Computed values

Q: What does ωB97M-V/SMD//B3LYP-D4 give for Ti–N bond scission by H$_2$SO$_4$(aq) in the Ti(OH)$_3$-NHTi(OH)$_3$ cluster model of an oxidized Ti nitride surface (extra explicit H2O: 3, etchant: 1 mol/L, preassociated, pathway: metal binds incoming ligand first) (remark: this method missed its lab check; includes the metal's uptake of water; the metal may hold too few waters; forms with a further bridge, which can be much lower, were left out)?
A: The electronic energy of the product complex relative to the separated reactants is -238.8 kJ/mol.

Task: estimate the ωB97M-V/SMD//B3LYP-D4 result for the aqueous cleavage of the Si-Ge bond of Si(GeH3)(OH)F-GeH3 (a cluster model of SiGe) by water (3 further explicit waters, in pure water, associative path) (remark: this method missed its lab check).
Answer: electronic energy of the product complex relative to the separated reactants -125.4 kJ/mol